Simulation summary

| Compound | Case | Theory | Nearest-neighbor distance averaged over all atoms [Å] | Thickness between the outermost atoms [Å] | Separation between a replacement atom and the closest atom in the rest of the thin film [Å] |
|---|---|---|---|---|---|
| SrPd2InSn | (100) thin film, about 9 Å thick (on the ordered crystal's own axes), with Si for the outermost Sn | PBEsol | 2.629 | 6.881 | 2.314 |